At the r2SCAN+rVV10, from the optical spectrum level, Sr4LaTe5 [I4/m] shows a free-carrier plasma frequency ωp of 2.44 eV.
According to r2SCAN, from the optical spectrum, Ti4SiN3 [P63/mmc] has a free-carrier plasma frequency ωp of 4.32 eV.
According to r2SCAN, from the optical spectrum, Cu2Pd5La5 [C2/m] has a free-carrier plasma frequency ωp of 2.84 eV.
At the r2SCAN+rVV10, from the optical spectrum level, InCd3Ba2 [Cm] shows a free-carrier plasma frequency ωp of 2.84 eV.